Calculated properties

compound; space group; system; method; result
Ta4GaSiN2; P-6m2; with the lattice vectors of V4GaSiN2; GGA-PBEsol; DOS within ~0.2 eV of EF 0.386 states/eV per atom
HfAu5; P-62m; -; r²SCAN; "DOS within ~0.2 eV of EF 0.519 states/eV per atom; Drude ħω_p (rms average over x, y and z) 5.245 eV; in-plane Drude plasma frequency 4.899 eV; unscreened plasma frequency along c 5.877 eV; ρ0λ averaged over transport directions 12.06 10⁻¹⁶ Ω m²; resistivity–mean free path product in the basal plane 14.51 10⁻¹⁶ Ω m²"